First-principles data

rev-vdW-DF2 gives H2O2* → OOH* + H* on EtCp-precovered Ir(111) (1.9 EtCp/nm²) (A = 1.61 nm²) a O-H distance in the transition state (breaking bond) of 1.36 Å, a magnitude of the transition state's imaginary frequency (rigid slab) of 1068 cm-1, a net Bader charge on the adsorbate in the transition state of -0.30 e and a zero-point correction to the forward barrier of -0.17 eV.